Calculated properties

* NbPd (P2/m): DFT-r2SCAN enthalpy of formation -0.30 eV per atom